Simulation summary

- orthorhombic Li3CuS2 (lithium copper sulfide) (Ibam): the Bethe-Salpeter equation (on r2SCAN's bands) lowest singlet exciton binding energy from the Bethe–Salpeter equation 0.213 eV, energy spacing from the lowest singlet exciton (S1) to the first nondark one 0.000 meV, singlet–triplet exchange splitting of the lowest exciton 17.9 meV
- NbNiB2 (Pnma), element: Ni: r2SCAN, harmonic r2SCAN-calculated lowest optical vibrational frequency at Γ (minus sign for imaginary modes) 142 cm⁻¹, highest Γ-point phonon frequency without LO-TO splitting (r2SCAN) 737 cm⁻¹, lowest wavenumber of the cell-doubling phonons calculated with r2SCAN (negative if imaginary) 87 cm⁻¹, largest imaginary phonon frequency (r2SCAN, given as negative, 0 if none) 0 cm⁻¹, maximum phonon frequency (r2SCAN) 752 cm⁻¹, ⟨ωph⟩ (r2SCAN) 404 cm⁻¹
- tetragonal intermetallic Ti5Ru4Cu4 (I4/mmm): DFT-r2SCAN formation energy from the elements -0.52 eV/atom
- Zn(OH)2 (P-3m1): r2SCAN+rVV10 formation energy from the elements -1.29 eV/atom [experiment: Zn(OH)2 (phase not stated): formation enthalpy -642.2 kJ/mol (precipitate)]